DFT-r2SCAN gives a Zn atom (bonded to 4 O; 3.41 Å from the defect) at an O vacancy (charge +2; the missing O was bonded to 4 In; nearest metals In at 2.1 Å, In at 2.2 Å, In at 2.5 Å, In at 2.6 Å and Zn at 3.4 Å) in a-InGaZnO (In:Ga:Zn = 10:1:1) (remark: such values missed their lab check; a learned potential made the glass) an electric quadrupole interaction constant C_Q(⁶⁷Zn) of 22.2 MHz and an EFG asymmetry parameter η of 0.31. LAK on r2SCAN geometries predicts that a Zn atom (with a share of the trapped electrons; neighbours O at 1.97, 2.03 and 2.28 Å; nearest metal Ga at 2.36 Å; 2.78 Å from the defect) at interstitial H (charge -1; as a hydroxyl; nearest metals Zn at 2.2 Å, Ga at 2.2 Å, In at 2.7 Å, Zn at 2.8 Å and Ga at 3.1 Å) in a-InGaZnO (In:Ga:Zn = 1:2:1) (remark: such values missed their lab check; a learned potential made the glass; metals trap two of the electrons, and in HSE06 such forms are almost never as stable as charge +1) has an electric quadrupole interaction constant C_Q(⁶⁷Zn) of 29.7 MHz and an EFG asymmetry parameter η of 0.27. HSE06 on r2SCAN geometries gives a Zn atom (bonded to 4 O; 2.97 Å from the defect) at interstitial H (charge -1; as H on metal; nearest metals Zn at 1.7 Å, In at 1.9 Å, Zn at 2.8 Å, Zn at 3.0 Å and Zn at 3.4 Å) in amorphous indium-zinc oxide (2:1 In:Zn) (remark: such values missed their lab check; a learned potential made the glass; usually not the lowest form at this charge; includes a lasting rearrangement of the glass) an electric quadrupole interaction constant C_Q(⁶⁷Zn) of 21.9 MHz. LAK on r2SCAN geometries gives a Zn atom (bonded to 4 O; to 5 O without the defect; 2.23 Å from the defect) at interstitial H (charge +1; as a hydroxyl; nearest metals Zn at 2.2 Å, In at 2.5 Å, In at 2.7 Å, Zn at 2.8 Å and Zn at 2.9 Å) in amorphous indium-zinc oxide (1:2 In:Zn) (remark: such values missed their lab check; a learned potential made the glass) an electric quadrupole interaction constant C_Q(⁶⁷Zn) of -24.9 MHz. HSE06 on r2SCAN geometries gives a Zn atom (bonded to 3 O at 1.80 to 2.03 Å) in amorphous gallium-zinc oxide (1:5 Ga:Zn) (undefected host, quenched structure no. 3) (remark: such values missed their lab check; a learned potential made the glass; the sign means little, as η is near 1) an electric quadrupole interaction constant C_Q(⁶⁷Zn) of -50.8 MHz. DFT-r2SCAN predicts that a Zn atom (bonded to 4 O at 1.92 to 2.04 Å) in amorphous indium-zinc oxide (1:1 In:Zn) (undefected host, quenched structure no. 7) (remark: such values missed their lab check; a learned potential made the glass) has an electric quadrupole interaction constant C_Q(⁶⁷Zn) of 18.5 MHz and an EFG asymmetry parameter η of 0.62. LAK on r2SCAN geometries predicts that a Zn atom (bonded to 4 O; 2.59 Å from the defect) at an O vacancy with one H 4.1 Å away (charge -1; as H on metal; the missing O was bonded to 1 In and 3 Zn; the metals nearest to the vacant site are In at 1.4 Å, Zn at 1.8 Å, Zn at 2.1 Å, Zn at 2.7 Å and Zn at 3.3 Å) in amorphous indium-zinc oxide (1:3 In:Zn) (remark: such values missed their lab check; a learned potential made the glass; it may ionize in a larger cell; metals trap two of the electrons, and in HSE06 such forms are almost never as stable as charge +1; the sign means little, as η is near 1) has an electric quadrupole interaction constant C_Q(⁶⁷Zn) of 23.4 MHz. LAK on r2SCAN geometries predicts that a Zn atom (bonded to 4 O; to 5 O without the defect; 3.40 Å from the defect) at interstitial H (charge -1; as H on metal; nearest metals Zn at 1.6 Å, Zn at 1.8 Å, Zn at 2.2 Å, Zn at 3.3 Å and Zn at 3.3 Å) in amorphous indium-zinc oxide (1:5 In:Zn) (remark: such values missed their lab check; a learned potential made the glass; usually not the lowest form at this charge; includes a lasting rearrangement of the glass) has an electric quadrupole interaction constant C_Q(⁶⁷Zn) of -18.6 MHz.